{"compound": "gas-phase formation of InCl2I and HCl from InCl3 and HI by protonolysis", "method": "PBE0-D3(BJ)//ωB97X-D3(BJ)", "remark": "the same calculation in ωB97M-V missed its lab check on activation energies", "activation enthalpy at 298 K (from separated reactants, singlet path) [kJ/mol]": -30.0}